First-principles data

1. Pca2₁ Hf$_{0.5}$Zr$_{0.5}$O$_2$ with 3.12% Ge on the cation sites, zero stress, single Zr$_{16}$Hf$_{15}$GeO$_{64}$ SQS, single domain, axis 1 ∥ long axis, axis 3 ∥ P (fluorite reference): r²SCAN+rVV10 (remark: not checked against measurements) elastic stiffness constant C$_{44}$ 89 GPa, elastic stiffness constant C$_{55}$ 86 GPa, elastic stiffness constant C$_{66}$ 125 GPa
2. one Li atom on free-standing single-layer h-BN with an SW (55-77) defect, deposited from above, final relaxed position: r²SCAN+rVV10 (remark: this method missed its lab check; the atom heals the defect) out-of-plane position relative to the sheet center plane 2.49 Å
3. tetragonal barium metatitanate (P4mm), C$_{i}$: r²SCAN with HSE06 band edges (remark: the perfect host is probably unstable at 0 K; a charge may not be stable; a lower state may be missing) lowest charge state that is stable -2 e
4. S-substituted monoclinic HfO$_2$($\bar{1}$11) (0.8 O/nm² replaced, initially bare surface), reaction O(surface) + H2S(g) → S(surface) + H2O(g), 1.31 nm² surface cell: rev-vdW-DF2//r²SCAN+rVV10 (remark: not checked against measurements) mean energy change of the reaction on going from zero to this coverage -0.34 eV
5. O vacancy holding two H in amorphous In-Ga oxide (In:Ga = 1:1), site-averaged: HSE06 (remark: a learned potential made the glass; not checked against measurements) minimum single-hop activation energy for 2 M–H → M–H + OH (q = 0) 1.35 eV, smallest activation energy for an elementary H jump between metal cations, charge state 0 1.18 eV
6. Cl-doped Σ11 (113)[1$\bar{1}$0] symmetric tilt grain boundary in fcc Rh, replacing Rh at the most open boundary site, coverage of one solute atom per 0.84 nm²: r2SCAN (remark: this method missed its lab check) segregation energy from substitutional solution in bulk rhodium (negative when the solute is bound) -0.58 eV
7. gaseous MgHCl⁻, doublet, anion of: chlorohydridomagnesium: ωB97X-D3(BJ) Hirshfeld charge on Mg -0.15 e, Hirshfeld charge on H -0.32 e, Hirshfeld charge on Cl -0.53 e, Hirshfeld spin population on the Mg atom 0.87, Hirshfeld spin population on the H atom 0.08, Hirshfeld spin population on the Cl atom 0.05
8. ZB Al$_{0.67}$Sc$_{0.33}$N containing 12.5% yttrium (cation basis), 0 GPa, Al$_{26}$Sc$_{16}$Y$_6$N$_{48}$ quasirandom supercell, single configuration: r²SCAN+rVV10 (remark: not checked against measurements) energy above the wurtzite phase 149.5 meV per formula unit
9. InGaZnO$_4$ with an amorphous structure, O atom (neighbours Ga at 1.88 Å (which has 4 O), Zn at 1.99 Å (4 O), Zn at 2.11 Å (4 O), In at 2.26 Å (5 O); 1.75 Å from the defect) at an O vacancy (charge +2; the missing O was bonded to 1 In and 2 Zn; nearest metals In at 2.2 Å, Zn at 2.4 Å, Zn at 2.5 Å, Ga at 2.7 Å and Ga at 2.8 Å), 1 eV broadening applied, energy calibrant: measured ZnO peak: LAK with a full core hole on r²SCAN geometries (remark: such values missed their lab check; a learned potential made the glass) rising-edge energy at 0.25 Mb in the O K-edge absorption spectrum 532.14 eV, O K-edge XAS centroid (528–548 eV) 538.50 eV, energy of the 1st of 2 peaks in the oxygen K-edge X-ray absorption spectrum 534.0 eV, O K-edge XAS peak position (peak 2 of 2) 544.3 eV
10. bare Cu(111) surface, reaction Hf(NMe2)4 → C8H23HfN4* + H* (by C-H scission; Hf(NMe2)4 = tetrakis(dimethylamido)hafnium) at a full inhibitor layer of pivalic acid (bound by tBuCOOH → C5H9O2* + ½ H2; 3.4 per nm²), less one molecule per cell,, cell footprint 1.48 nm², gas pressure set to 10 Pa: transition-state theory on optB88-vdW//r²SCAN+rVV10 (remark: not checked against measurements; assumes that the H is carried off; no path to this product was searched; the inhibitors move aside, over an unknown barrier; with estimated vibrations) log10 of the site-normalised net rate (s⁻¹) at 150 °C, parallel reactions not considered -2.7, log10 of the site-normalised net rate (s⁻¹) at 250 °C, parallel reactions not considered -3.2, log10 of the site-normalised net rate (s⁻¹) at 350 °C, parallel reactions not considered -3.6
11. Mg-Si codoped zincblende AlN with 16.7% and 16.7% of the cations replaced, respectively, 0 GPa, Al$_{32}$Mg$_8$Si$_8$N$_{48}$ quasirandom supercell, single configuration: LDA (remark: the same calculation in HSE06 missed its lab check) theoretical band gap (counting any defect levels) 2.56 eV
12. beta-trisilicon tetranitride (P6$_3$/m), Ca$_{Si}$: r²SCAN with HSE06 band edges (remark: such peaks were too low in GaN) E$_{em}$ (radiative e⁻ capture, initial charge -1) 2.53 eV
13. isolated neutral Ge–Tl atom pair, lowest-energy spin-unrestricted solution found: scalar-relativistic ωB97M-V (remark: unlike r2SCAN's) net number of unpaired spins at a separation of 0.35 Å 3, net number of unpaired spins at a separation of 2 Å 1
14. gaseous NH⁻, doublet, anion of: imidogen: ωB97X-D3(BJ) ZPE correction 0.200 eV, harmonic vibrational wavenumber 3227 1/cm
15. gaseous FeBr(CO)3, name: bromotricarbonyliron: ωB97M-V//ωB97X-D3(BJ) (remark: a ground state's spin is unsure; spin-contaminated) anion relaxation energy (E$_{relaxed}$ − E$_{neutral}$ geometry) -1.19 eV
16. amorphous SiO2 with 4.1 OH per nm², reaction O-[C6H12BO2]* + MoO2Cl2 → O-MoOCl2(O[C6H12BO2])* at a full inhibitor layer of pinacolborane (bound by HBpin + H* → BC6H12O2* + H2; 2.8 per nm²), 1.45 nm² cell: HSE06-D3(BJ)//r²SCAN+rVV10 (remark: not checked against measurements; one patch of a glass that a learned potential made; the reference layer relaxed to a lower form; the slab has a lower form) reaction energy from the separated reactants to the adsorbed products -0.17 eV